Simulation summary

Formula, Space group, Case, Functional, Remark, Result
reaction MoBr4(g) + CH3OH(g) → Mo(s) + CO(g) + 4 HBr(g), -, -, CCSD(T) with measured sublimation enthalpies, -, "change in enthalpy on reaction, ΔH, at 298 K 0.78 eV"
amorphous In2O3, -, "O atom (bonded to 3 In; 2.86 Å from the defect) at interstitial H (charge -1; as H on metal; nearest metals In at 1.8 Å, In at 2.0 Å, In at 2.8 Å, In at 3.2 Å and In at 3.3 Å)", r²SCAN, "not checked against measurements; a learned potential made the glass; usually not the lowest form at this charge; without the cell's charged background, about 0.2 eV higher per unit of positive charge; with the core hole its sign may differ", "ΔE_B(O 1s, initial state) with respect to the pristine-film O average -0.15 eV; O 1s binding energy shift in the initial-state approximation, relative to the same atom without the defect -0.12 eV"
parallel SnSe2-on-ZrSe2 heterobilayer sliding from the AbC AbC to the AbC BcA configuration, -, "sites lettered from the bottom, anions in capitals, strained to a common lattice", optB86b-vdW, not checked against measurements; sensitive to the choice of valence shells, interlayer binding energy (in AbC AbC stacking) 22.07 meV/Å²; sliding barrier (out of AbC AbC stacking) 28.89 meV per unit cell; sliding barrier per area (out of AbC AbC stacking) 2.315 meV/Å²; sliding barrier (out of AbC BcA stacking) 5.85 meV per unit cell; peak interlayer shear stress (out of AbC AbC stacking) 430 MPa
gaseous HfCl2(NH3), -, name: amminedichlorohafnium, binary-encounter-Bethe (BEB) theory on Hartree-Fock orbitals with an ωB97M-V threshold, not checked against measurements; Hartree-Fock's electronic state may differ from DFT's; spin-contaminated, maximum total EI cross section 14.9 Å²; electron kinetic energy at the ionisation cross-section peak (E_peak) 64 eV
CH3O* → HCHO* + H* on Cu(111), -, -, optB88-vdW//rev-vdW-DF2, the same calculation in rev-vdW-DF2 missed its lab check, energy barrier for the surface reaction from the adsorbed initial state 1.33 eV
α-quartz silicon(IV) oxide, -, "substitutional silver on the silicon site, in its lowest form at each charge", DD-r2SCAN, not checked against measurements, (0/-) thermodynamic transition level above the valence band edge 4.03 eV
wurtzite aluminium nitride, "P6_3mc, #186", "complex formed by the nitrogen self-interstitial and the nitrogen self-interstitial, charge -2", r²SCAN, -, Bader atomic charge at a single N site (distance to defect centre: 4.0 Å) -2.39 e; Bader atomic charge at a single N site (distance to defect centre: 4.1 Å) -2.39 e
aluminum at the (11-23)[1-100] symmetric tilt grain boundary in hcp ruthenium, -, one solute atom per 0.83 nm², RPBE, the same calculation in r2SCAN missed its lab check, "minimum segregation energy over all sites, relative to a substitutional site in bulk Ru (negative if bound) -0.75 eV"
gas-phase dissociative electron attachment e⁻ + SiMe2Br → SiMe2⁻ + Br, -, -, ωB97M-V//ωB97X-D3(BJ), not checked against measurements, minimum energy thermochemically required for the reaction at 0 K 2.60 eV
AbA/BcB/AbA/CaC/AbA-stacked 5-layer WSe2, -, "sites lettered from the bottom, anions in capitals", rev-vdW-DF2 with spin-orbit coupling, not checked against measurements, "VBM at Γ relative to the vacuum level above -5.021 eV; layer-resolved VBM weight (layer 1, numbered bottom to top) 11 %; layer-resolved VBM weight (layer 2, numbered bottom to top) 43 %; layer-resolved VBM weight (layer 3, numbered bottom to top) 34 %; layer-resolved VBM weight (layer 4, numbered bottom to top) 11 %; layer-resolved VBM weight (layer 5, numbered bottom to top) 2 %"
Si(nPr)(OMe)3 adsorbed on bare Cu2O(111), -, "coverage 0.81 per nm², intact", r2SCAN+rVV10, -, "deformation energy of the surface 1.20 eV; adsorbate distortion energy 3.82 eV; interaction energy of the deformed adsorbate and surface -7.00 eV; E_ads,nl (nonlocal dispersion part of the adsorption energy) -0.80 eV"
amorphous InGaZnO_x (In/Ga/Zn molar ratio 2/2/1), -, "In atom (bonded to 7 O; to 6 O without the defect; 2.89 Å from the defect) at interstitial H (charge -1; as a hydroxyl; nearest metals Ga at 2.7 Å, Zn at 2.7 Å, In at 2.9 Å, In at 2.9 Å and In at 3.1 Å)", r²SCAN, "not checked against measurements; a learned potential made the glass; metals trap two of the electrons, and in HSE06 such forms are almost never as stable as charge +1; without the cell's charged background, about 0.2 eV higher per unit of positive charge; with the core hole its sign may differ", "ΔE_B(In 1s, initial state) with respect to the pristine-film In average 0.03 eV; In 1s binding energy shift in the initial-state approximation, relative to the same atom without the defect -0.09 eV"
monolayer In2Se3 with the α-In2Se3-type structure, -, "at -1% biaxial strain, uniform polarization reversal at fixed lattice, at the transition state", r2SCAN+rVV10, not checked against measurements, smallest In-Se separation for In atoms having 4 neighbors 2.53 angstrom; longest In-Se distance for 4-coordinate In 2.65 angstrom; smallest In-Se separation for In atoms having 6 neighbors 2.63 angstrom; longest In-Se distance for 6-coordinate In 3.09 angstrom
copper dialuminide, "I4/mcm, #140", substitutional gallium on the copper site, r2SCAN + defect scattering theory, not checked against measurements, "isotropic average of the dilute-limit defect resistivity per at.% 1.15 μΩ cm per at.%; residual resistivity increase per at.% of defects along [100], dilute limit 1.22 μΩ cm per at.%; Δρ_0,c per at.% in the dilute limit 1.01 μΩ cm per at.%"
the gas-phase dissociative electron attachment e⁻ + ZrCl2(OH) → ZrCl2⁻ + OH, -, -, ωB97M-V//ωB97X-D3(BJ), not checked against measurements, minimum energy thermochemically required for the reaction at 0 K 4.15 eV
amorphous ternary oxide containing indium and zinc in a mole ratio of 1 to 3, -, "Zn atom (bonded to 4 O and 1 H; to 4 O without the defect; 1.71 Å from the defect) at interstitial H (charge -1; as H on metal; nearest metals Zn at 1.7 Å, Zn at 1.7 Å, Zn at 2.5 Å, Zn at 2.7 Å and Zn at 2.8 Å)", r²SCAN, "not checked against measurements; a learned potential made the glass; usually not the lowest form at this charge; without the cell's charged background, about 0.2 eV higher per unit of positive charge; with the core hole its sign may differ", "ΔE_B(Zn 1s, initial state) with respect to the pristine-film Zn average 0.06 eV; Zn 1s binding energy shift in the initial-state approximation, relative to the same atom without the defect -0.23 eV"